ordered MoS₀.₅Se₁.₅ [P6̄m2, hexagonal], -0.75% biaxial strain in the (0001) plane by PBE+D3(BJ) → hole effective mass mh* harmonically averaged over directions 1.202 m_0, energy relative to the unstrained structure 1.657 meV atom⁻¹, direction-averaged in-plane stress σip (positive for tension) -1.767 GPa
ScAl2BP4 [P3m1] by GGA-PBE → hole effective mass mh* harmonically averaged over directions 0.503 m_0
TaNb₂VO₁₀ [P4̄, tetragonal] by PW91 (remark: doubtful) → hole effective mass mh* harmonically averaged over directions 1.857 m_0
cubic perovskite CaHfO₃ [Pm3̄m, cubic], at 8 GPa by WC (remark: doubtful) → hole effective mass mh* harmonically averaged over directions 1.226 m_0
InAlN2 [R3m], -0.8% uniaxial strain along [0001] by PBE+D3 → hole effective mass mh* harmonically averaged over directions 0.333 m_0, energy relative to the unstrained structure 0.787 meV atom⁻¹, uniaxial stress (tension positive) -2.386 GPa
3C-SiC, +1.5% biaxial strain in the (001) plane by GGA-PBEsol → hole effective mass mh* harmonically averaged over directions 0.510 m_0, energy relative to the unstrained structure 6.003 meV atom⁻¹, direction-averaged in-plane stress σip (positive for tension) 6.125 GPa [measured: unstrained SiC (3C, F-43m): hole mass 0.45 m_e]
AlBN₂ [P4̄m2, tetragonal] by PBEsol+D3 (remark: doubtful) → hole effective mass mh* harmonically averaged over directions 0.720 m_0
BaHI [P4/nmm, tetragonal], +3.38% shear strain between [100] and [001] by LDA → hole effective mass mh* harmonically averaged over directions 0.645 m_0, energy relative to the unstrained structure 1.948 meV atom⁻¹, shearing stress (τ) 0.707 GPa
ordered GaTe₀.₂₅Se₀.₂₅S₀.₅, sheet by PBEsol+D3(BJ) → hole effective mass mh* harmonically averaged over directions 0.193 m_0
Sb₂O₃ [Pccn, orthorhombic] by GGA-PBEsol → hole effective mass mh* harmonically averaged over directions 0.845 m_0
ordered GeS₀.₂₅Se₀.₅Te₀.₂₅ [Pm, monoclinic] by GGA-PBEsol → hole effective mass mh* harmonically averaged over directions 0.506 m_0
InGa3Se3S [P3m1], at 6 GPa by rev-vdW-DF2 → hole effective mass mh* harmonically averaged over directions 0.182 m_0
InP by r²SCAN → hole effective mass mh* harmonically averaged over directions 0.171 m_0 [measured: hole mass 0.56 m_e (300 K)]
ordered Ge₀.₅Si₀.₅O₂ [Pmn2₁, orthorhombic], +2.4% biaxial strain in the (001) plane, other dimensions held by GGA-PBE → hole effective mass mh* harmonically averaged over directions 1.411 m_0
HfGe₄SiN₈ [C2/m, monoclinic], -1.5% uniaxial strain along [001] by GGA-PBEsol → hole effective mass mh* harmonically averaged over directions 0.467 m_0, energy relative to the unstrained structure 3.141 meV atom⁻¹, uniaxial stress (tension positive) -6.080 GPa
CsAuO [Cmcm] by rSCAN (remark: doubtful) → hole effective mass mh* harmonically averaged over directions 0.795 m_0